DFT results

SiGe3 (R3m), +3% biaxial strain in (0001), no Poisson relaxation by r2SCAN -> mean distance to the nearest neighbour 2.449 Å, shortest distance from Ge to its first shell of neighbours 2.418 Å, longest distance from Ge to its first shell of neighbours 2.495 Å
Pt2CuAl (P4/mmm) by r2SCAN -> elastic Debye temperature 350.0 K
Ca3Mn2O5 (Immm) by HSE06 -> volume 12 Å³ per atom
Zn4SSe2Te (Amm2) by r2SCAN -> density 5.150 g/cm³, mean distance to the nearest neighbour 2.419 Å, lattice constant a 4.044 Å, lattice constant b 8.087 Å, lattice constant c 11.42 Å, mean distance from Zn to its 4 nearest neighbours 2.478 Å